First-principles data

According to DFT (r2SCAN), the Ta-terminated rock-salt TaN(111) / hcp Ru(0001) junction (stacking from bottom to top, 3:4 coincidence cell, strain ≤ 0.2%, close-packed rows rotated by 30° from one crystal to the next) (remark: this method missed its lab check; an idealized interface) has a work of adhesion (between the lower TaN and the upper Ru) of 5.83 J/m².
At the r2SCAN+rVV10 level, the coincidence interface of Rh(111) with bcc Ta(110) (6:5 coincidence cell, rotation angle 19.5°, Ta strained by -0.4% and -2.4%) (remark: the same calculation in r2SCAN missed its lab check; an idealized interface) shows a work of adhesion of 6.09 J/m².